Calculated properties

Calculations on the abstraction NbCl5(g) + SiH3(g) → NbCl4(g) + SiH3Cl(g) with ωB97X-D3(BJ) yield a partial atomic charge (Hirshfeld) on Nb in product 1 of 0.67 e, a r(Si–Cl) for the bond formed in the second product of 2.05 angstrom, a MBO(Si–Cl) for the new bond in the second product of 1.13 and a q(Si) (Hirshfeld, second product) of 0.34 e.